Computed values

r2SCAN+rVV10 predicts that 1T-VS2 [P-3m1] has a shear elastic modulus of 32 GPa and an E of 76 GPa.

r2SCAN+U predicts that rhombohedral FrFe<sub>2</sub>Cl<sub>7</sub> [R-3m, no. 166] (remark: the magnetic order is undecided) has a largest atom-resolved magnetic moment of 4.03 μ_B, a saturation magnetic polarisation J<sub>s</sub> of 0.00 T and a lowest energy among non-FM spin configurations, referenced to FM of 0.0 meV per magnetic atom.

r2SCAN gives Sr3Mo2Al3 [Cmcm] a V/N of 27.0 Å^3/atom.

r2SCAN+rVV10 predicts that PtIn2Se5 [R-3m] has a ΔH<sub>f</sub> of -0.56 eV atom⁻¹.

r2SCAN+rVV10 predicts that tetragonal Cu<sub>5</sub>GaO<sub>3</sub>S [I4/mmm, no. 139] has a mass density of 6.14 g cm⁻³, an energy relative to competing phases of 314 meV atom⁻¹, a cohesive energy per atom of 4.08 eV atom⁻¹ and a density of states at the Fermi energy of 0.20 per eV per atom.

r2SCAN+U+rVV10 gives monoclinic MnCrF<sub>7</sub> [P2<sub>1</sub>/c, no. 14] a ΔH<sub>f</sub> of -2.70 eV atom⁻¹.

r2SCAN predicts that the (10-11) surface of rhombohedral hafnium nitride [R-3m, no. 166] has a specific surface energy of 2.18 J/m2.

r2SCAN+U gives GaVO3 [C2/m] a mass density of 5.34 g cm⁻³.